{"compound": "Ti3AlC(001)/monoclinic HfO2(001)/Ti3AlC(001)", "system": "O atom (bonded to 4 Hf at 2.11 to 2.37 Å; 3.7 Å from the defect's centre; 4.3 Å into the monoclinic HfO2(001) from the electrode's outer plane) at H on O's site (1.6 Å into the monoclinic HfO2(001) from the electrode's outer plane) in a stack", "method": "r²SCAN ΔSCF", "remark": "atoms' shifts narrowly missed their lab check; one small model of the interface; the stack's own moments are left out; the shift's zero is unsure by a few tenths of an eV", "core-level O 1s binding-energy shift (relative to the mean line 3 to 5.5 Å from the metal in the monoclinic HfO2(001) without the defect) [eV]": -0.05}
{"compound": "amorphous-phase Ga2O3", "system": "O atom (neighbours Ga at 1.78 Å (which has 4 O), Ga at 1.86 Å (4 O), Ga at 2.10 Å (5 O); 2.37 Å from the defect) at an O vacancy holding one H (charge +1; as H on metal; the missing O was bonded to 3 Ga; nearest metals Ga at 1.9 Å, Ga at 2.2 Å, Ga at 2.2 Å, Ga at 3.2 Å and Ga at 3.4 Å)", "method": "LAK ΔSCF on r²SCAN geometries", "remark": "not checked against measurements; a learned potential made the glass; without the cell's charged background, about 0.2 eV higher per unit of positive charge", "core-level O 1s binding-energy shift (relative to its element's mean in the defect-free film) [eV]": 0.25}